DFT results

formula  space group  method  surface energy per unit area [J m⁻²]
monoclinic Mn2Fe3(112) surface  C2/c  r2SCAN  1.93